First-principles data

[r²SCAN] tetragonal Ta₄Mo₂Ni₁₆Ge₇ in I4/mmm, #139: E_form = -0.3 eV per atom
[r²SCAN] tetragonal ThCo₂C₂ in I4/mmm, #139: E_form = -0.1 eV per atom